HISS run on an N vacancy near the interface of SiO2 on the polar faces of Al0.25Ga0.75N, 5.9 Å into the Al0.25Ga0.75N from interface 2, the N face, (000-1), of Al0.25Ga0.75N against SiO2, at a site bonded to 2 Al + 2 Ga (remark: one site in one model; the same calculation in HSE06 missed its lab check) finished: E(+1/0) − EV, with EV of Al₀.₂₅Ga₀.₇₅N = 3.80 eV, E(0/-1) − EV, with EV of Al₀.₂₅Ga₀.₇₅N = 3.90 eV
HISS run on (Ga2Al)≡N• dangling bond near the Si₃N₄/polar Al₀.₂₅Ga₀.₇₅N interfaces, 1.0 Å from the Si₃N₄/N-face Al₀.₂₅Ga₀.₇₅N(000-1) interface (interface 2), on the Al₀.₂₅Ga₀.₇₅N side (remark: one site in one model; a metastable level in HSE06; the defect moves or rebonds away from this site; a nearby site is lower; a lower state of another sort isn't counted; involves a charge at which the stack's own anions bond to each other; the same calculation in HSE06 failed its lab check on Si and SiC) finished: E(+1/0) − EV, with EV of Al₀.₂₅Ga₀.₇₅N = 2.33 eV